DFT results

HSE06 gives the As_C–Be_C center in cubic diamond (carbon) (charge 0, spin 1/2, about C3v symmetry, nucleus: C with 4 C at 1.53 to 1.54 Å, 6.2 Å from the atom with the most spin, mean of 3 alike) a smallest-magnitude principal value of the ¹³C hyperfine tensor of 3.83 MHz, an intermediate-magnitude principal value of the ¹³C hyperfine tensor of 3.88 MHz, a ¹³C hyperfine tensor eigenvalue with the largest absolute value of 6.57 MHz and a core spin-polarisation contribution to the ¹³C Fermi contact term of -0.77 MHz.
HSE06 predicts that the B_Si–Mg_Si center in 4H-silicon carbide (space group P6₃mc) (4H polytype, charge +1, spin 1, on the quasi-cubic site of Si and the quasi-cubic site of Si, about C1 symmetry, nucleus: C with 3 Si at 1.85 to 1.87 Å and 1 Mg at 2.21 Å, 3.36 Å from the atom with the most spin) has a smallest-magnitude principal value of the ¹³C hyperfine tensor of 6.37 MHz, an intermediate-magnitude principal value of the ¹³C hyperfine tensor of 7.30 MHz, a ¹³C hyperfine tensor eigenvalue with the largest absolute value of 59.2 MHz and a core spin-polarisation contribution to the ¹³C Fermi contact term of -20.3 MHz.